Simulation summary

DFT-r2SCAN run on tetragonal spinel iron(II) chromite (remark: the magnetic order is undecided) finished: net spin moment = 0.14 μB/atom; vs lab value: FeCr2O4 (spinel, Fd-3m): saturation moment per atom 0.11 μB
r2SCAN+rVV10 run on strontium tungsten oxide (I41/amd, no. 141) finished: net spin moment = 0.00 μB/atom
r2SCAN+U run on V7SiO20 (P-1) (remark: the magnetic order is undecided) finished: net spin moment = 0.04 μB/atom
DFT-r2SCAN run on tungsten mononitride (P63mc, no. 186) finished: net spin moment = 0.00 μB/atom
DFT-r2SCAN run on Tm5PdGe2 (Cmcm) (remark: 4f moments left out) finished: net spin moment = 0.00 μB/atom
DFT-HSE06 run on Ga3ScO6 (P-1, no. 2) finished: net spin moment = 0.00 μB/atom
HSE06+D3 run on yttrium sesquiselenide (Fddd, no. 70) finished: net spin moment = 0.00 μB/atom
DFT-r2SCAN run on YAl(BO3)2 (R-3) finished: net spin moment = 0.00 μB/atom
DFT-r2SCAN run on Zr2HfSi4Se (I-4m2, no. 119) finished: net spin moment = 0.00 μB/atom
DFT-r2SCAN run on Co2Mn3Te (Cmcm, no. 63) finished: net spin moment = 0.00 μB/atom
DFT-r2SCAN run on Be4HfN4 (R3m) finished: net spin moment = 0.00 μB/atom
optB86b-vdW run on ordered GeSe0.875S0.125 (Cc, no. 9) finished: net spin moment = 0.00 μB/atom